Simulation summary

Na2Ga2TeSe3 (C2) / HISS / theoretical smallest direct gap: 3.150 eV / hole mass (harmonic mean over directions): 0.507 m_e / shear modulus (Hill average): 11.50 GPa / Young's modulus (Hill average): 30.70 GPa / Poisson's ratio (Hill average): 0.335 / longitudinal speed of sound in a polycrystal: 3.366 km/s
RbTaO3 (Pm-3m) / LMBJ / theoretical smallest direct gap: 4.024 eV
LiMgAs (F-43m) / SCAN0 / theoretical smallest direct gap: 3.511 eV
BeGaAlSe4 (No. 82) / TASK / theoretical smallest direct gap: 3.154 eV